Computed values

a mean-field microkinetic model on r²SCAN+rVV10//rev-vdW-DF2 (worse than guessing on published processes) predicts that thermal ALD of NbSi2 on Si-terminated NbSi2(10-12) from NbF5, then SiH2Cl2 (doses: 10 Pa for 2 s then 100 Pa for 10 s, with 5 s purges) (remark: this model missed its lab check; some by-products' volatility is assumed; saturation is unsure, as dense layers rebuild the surface; self-limited growth; the amount may depend on the film's assumed reach) has a net Nb growth per cycle (300 °C) of 6.4 atoms/nm², a net Si growth per cycle (300 °C) of 13 atoms/nm², a net Nb growth per cycle (400 °C) of 4.8 atoms/nm² and a net Si growth per cycle (400 °C) of 9.6 atoms/nm².

a mean-field microkinetic model on rev-vdW-DF2 (worse than guessing on published processes) predicts that the MoO2F2/CH3CH(CH3)OH thermal ALD process for Mo on Mo(110) (doses: 10 Pa for 2 s then 100 Pa for 10 s, with 5 s purges) (remark: this model missed its lab check; saturation is unsure, as dense layers rebuild the surface; no growth of Mo, with solid MoO2 favoured; that may be false, as this functional puts deposition too far uphill) has a net Mo growth per cycle (300 °C) of 0.00 atoms/nm² and a net Mo growth per cycle (400 °C) of 0.00 atoms/nm².

DD-r²SCAN predicts that a Li–F defect pair (Li_Ga–F_i) in gallium nitride (GaN) (ground-state configuration in each charge state) (remark: the pair may not be bound; not checked against measurements) has a relaxation volume (charge -3, Fermi level at the valence band top) of 11.8 Å³, a relaxation volume (charge -3, Fermi level at the conduction band bottom) of -6.3 Å³, a slope of the formation energy with tensile biaxial strain in the (001) plane (charge -3, Fermi level at the valence band top) of -145 meV/%, a slope of the formation energy with tensile strain under uniaxial stress along [100] (charge -3, Fermi level at the valence band top, minimum over orientations) of -57 meV/% and a slope of the formation energy with tensile strain under uniaxial stress along [100] (charge -3, Fermi level at the valence band top, maximum over orientations) of -45 meV/%.

r²SCAN+rVV10 gives the reaction Si-O + H2O → Si-OH + H-O of one molecule with one Si-O bond in non-crystalline La2Si2O7 (at one 1.62 Å bond picked for a low product, with the attacked Si bonded to 4 O, and the leaving O to 1 Si and 2 La at angles of 100° and 145° to the bond, before the molecule comes) (remark: a learned potential made the glass) a Bader charge of the attacked Si of 3.23 e and a Bader charge of the leaving O of -1.54 e.